Calculated properties

## free-standing (010) slab of polar orthorhombic (Pca21) ZrO₂ with 6 cation layers, P ∥ c, 3 H₂O(ads) per face, 27 Å² cell
HSE06 on r2SCAN+rVV10 geometries results
remark: not checked against measurements; some molecules are loosely bound and turn easily; sensitive to the arrangement of H; the k-mesh can miss a band edge
average ionization potential of the two surfaces: 7.21 eV
electron affinity referenced to the mean vacuum level of the two surfaces: 1.60 eV
calculated energy band gap (counting any surface states): 5.62 eV